Computed values

ZrTi2PdO in No. 63, spin-orbit: if heavy
functional: DFT (r2SCAN)
phonon-limited resistivity at 300 K along the most conductive direction (r2SCAN, with any spin-orbit correction): 52.92 μΩ·cm
resistivity along the most resistive direction divided by that along the least resistive (r²SCAN, any spin-orbit correction included): 1.73
r2SCAN Ziman electron-phonon resistivity at 77 K, SOC-corrected where applicable: 10.62 μΩ·cm
temperature coefficient of the phonon-limited resistivity at 300 K: 0.373 % per K
Drude relaxation time at 300 K (r2SCAN, with any spin-orbit correction): 8.9 fs
plasma frequency (r2SCAN, with any SOC correction): 2.78 eV

LaAg10Zn2 in No. 12, spin-orbit: if heavy
functional: DFT (r2SCAN)
phonon-limited resistivity at 300 K along the most conductive direction (r2SCAN, with any spin-orbit correction): 17.15 μΩ·cm
resistivity along the most resistive direction divided by that along the least resistive (r²SCAN, any spin-orbit correction included): 1.63
r2SCAN Ziman electron-phonon resistivity at 77 K, SOC-corrected where applicable: 4.26 μΩ·cm
r2SCAN phonon-limited temperature coefficient of resistivity α at 300 K with any correction for spin-orbit coupling: 0.343 % per K
Drude transport lifetime τ_tr at T = 300 K: 10.7 fs
ħω_p (r²SCAN): 4.78 eV

Zr8C3O2 in No. 12
functional: DFT (r2SCAN)
phonon-limited resistivity at 300 K along the most conductive direction (r2SCAN, with any spin-orbit correction): 62.90 μΩ·cm

Ti4ZnGa3 in No. 69
functional: DFT (r2SCAN)
phonon-limited resistivity at 300 K along the most conductive direction (r2SCAN, with any spin-orbit correction): 19.05 μΩ·cm

Nb2CuSi2 in No. 12, spin-orbit: if heavy
functional: DFT (r2SCAN)
phonon-limited resistivity at 300 K along the most conductive direction (r2SCAN, with any spin-orbit correction): 31.79 μΩ·cm
resistivity along the most resistive direction divided by that along the least resistive (r²SCAN, any spin-orbit correction included): 1.50
r2SCAN Ziman electron-phonon resistivity at 77 K, SOC-corrected where applicable: 5.23 μΩ·cm
temperature coefficient of the phonon-limited resistivity at 300 K: 0.381 % per K
Drude relaxation time at 300 K (r2SCAN, with any spin-orbit correction): 11.0 fs
plasma frequency (r2SCAN, with any SOC correction): 3.30 eV

Sc2BC2 in No. 139, spin-orbit: if heavy
functional: DFT (r2SCAN)
phonon-limited resistivity at 300 K along the most conductive direction (r2SCAN, with any spin-orbit correction): 12.26 μΩ·cm
resistivity along the most resistive direction divided by that along the least resistive (r²SCAN, any spin-orbit correction included): 2.47
r2SCAN Ziman electron-phonon resistivity at 77 K, SOC-corrected where applicable: 0.92 μΩ·cm
r2SCAN phonon-limited temperature coefficient of resistivity α at 300 K with any correction for spin-orbit coupling: 0.493 % per K
Drude transport lifetime τ_tr at T = 300 K: 16.1 fs
ħω_p (r²SCAN): 3.86 eV

Sc2TiN3 in No. 71, spin-orbit: if heavy
functional: DFT (r2SCAN)
phonon-limited resistivity at 300 K along the most conductive direction (r2SCAN, with any spin-orbit correction): 16.46 μΩ·cm
resistivity along the most resistive direction divided by that along the least resistive (r²SCAN, any spin-orbit correction included): 1.12
r2SCAN Ziman electron-phonon resistivity at 77 K, SOC-corrected where applicable: 0.91 μΩ·cm
r2SCAN phonon-limited temperature coefficient of resistivity α at 300 K with any correction for spin-orbit coupling: 0.485 % per K
Drude relaxation time at 300 K (r2SCAN, with any spin-orbit correction): 11.3 fs
plasma frequency (r2SCAN, with any SOC correction): 4.99 eV

Al2Ti5N3 in No. 166
functional: DFT (r2SCAN)
phonon-limited resistivity at 300 K along the most conductive direction (r2SCAN, with any spin-orbit correction): 35.61 μΩ·cm

Sc2Ti2N3 in C2/m
functional: DFT (r2SCAN)
phonon-limited resistivity at 300 K along the most conductive direction (r2SCAN, with any spin-orbit correction): 34.06 μΩ·cm

Sc3Ni4Ge4 in No. 71
functional: DFT (r2SCAN)
phonon-limited resistivity at 300 K along the most conductive direction (r2SCAN, with any spin-orbit correction): 28.80 μΩ·cm

Y2Co3Al9 in Cmcm
functional: DFT (r2SCAN)
phonon-limited resistivity at 300 K along the most conductive direction (r2SCAN, with any spin-orbit correction): 26.44 μΩ·cm

SrCu2As2 in No. 12
functional: DFT (r2SCAN)
phonon-limited resistivity at 300 K along the most conductive direction (r2SCAN, with any spin-orbit correction): 29.13 μΩ·cm